Crystal	Symmetry	Case	Theory	Remark	γ_surf [J m-2]	observed
ZrNbCN(11-20)	#156	film thickness 9.4 Å	GGA-PBEsol	-	3.25	-
LaTe2(1 0 0)	#28	film thickness 6.8 Å	vdW-DF	doubtful: it includes the strain energy of another functional's geometry	0.72	-
SiO2	I-4	(110) surface, 18.8 Å film	optB88-vdW	doubtful: it includes the strain energy of another functional's geometry	1.76	SiO2 (amorphous): mean surface energy 0.259 J/m² (296 K, heat of solution)
Co2B(1 0 1)	#140	film thickness 8.1 Å	GGA-PBE	-	2.67	-
ordered Hf0.8Zr0.2N(0 1 0)	#71	film thickness 6.8 Å	MACE-MPA-0 (machine-learned potential)	-	1.43	-
Au3CuIn2(1 1 0)	#99	film thickness 5.0 Å	GGA-PBEsol	-	0.61	-
Cu3In2AlO6(0 1 0)	#12	film thickness 4.8 Å	MACE-MPA-0 (machine-learned potential)	-	1.04	-
Mo2CSi(1 0 0)	#31	film thickness 6.0 Å	SevenNet-0 (machine-learned potential)	-	2.35	-
tetragonal BaFe2As2(1 0 1)	#139	film thickness 3.8 Å	r2SCAN+rVV10	doubtful: it includes the strain energy of another functional's geometry	1.36	-
Nb3VC2N2(11-20)	#187	film thickness 3.6 Å	PET-MAD-S 1.6 (machine-learned potential)	-	1.89	-
HfNbAlC(11-20)	#164	film thickness 8.0 Å	GGA-PBEsol	doubtful: it includes the strain energy of another functional's geometry	2.70	-
SnPbS2(1 1 0)	#123	film thickness 5.8 Å	GGA-PBEsol	-	0.13	-
MnP-type PtSi(0 0 1)	-	film thickness 12.0 Å	PET-OMat-S (machine-learned potential)	-	1.38	-
ordered BiSbSe1.5Te1.5(0 1 0)	#12	film thickness 8.4 Å	LDA	doubtful: it includes the strain energy of another functional's geometry	0.60	-
InGa2As3(1 0 0)	#44	film thickness 6.1 Å	GGA-PBE	-	0.54	-
wurtzite ZnS(10-10)	-	film thickness 9.8 Å	GGA-PBE	doubtful: it includes the strain energy of another functional's geometry	0.38	-
NbWCr2N2(1 0 0)	#129	film thickness 6.0 Å	GGA-PBE	doubtful	2.79	-
K2Sb2HfS6(10-10)	#147	film thickness 11.7 Å	MACE-MPA-0 (machine-learned potential)	-	0.28	-
CaMgGe	F-43m	(110) surface, 14.4 Å film	WC	doubtful: it includes the strain energy of another functional's geometry	0.85	-
TaW2Si6	Fmmm	(001) surface, 6.9 Å film	GGA-PBE	-	2.18	-
CdSnSbBi(11-20)	#160	film thickness 4.7 Å	PBE+D3(BJ)	doubtful: it includes the strain energy of another functional's geometry	0.48	-
Sc2O3(0001)	#167	film thickness 7.1 Å	revPBE	doubtful: it includes the strain energy of another functional's geometry	1.23	-
beta-Si3N4(0001)	#176	film thickness 4.4 Å	PET-OMat-S+D3(BJ) (machine-learned potential)	-	3.18	Si3N4 (phase not stated): mean surface energy 1.8 J/m² (powder, clean, not oxidised)
ordered RbCl0.5I0.5(1 1 0)	#123	film thickness 11.7 Å	revPBE+D3(BJ)	-	0.32	-